First-principles data

Q: What does r2SCAN+rVV10 give for the neutral sulfur vacancy (V_S) (next to 3 Hf) in HfSnS2Te2 in P3m1 (24-atom simulation cell, with respect to the elemental phases) (remark: doubtful: it includes the strain energy of another functional's geometry)?
A: The ΔE_f is 4.85 eV.

Q: What does TASK give for a sheet of W2Se3Te in P2/m (2 layers)?
A: The CBM depth below vacuum is 3.06 eV.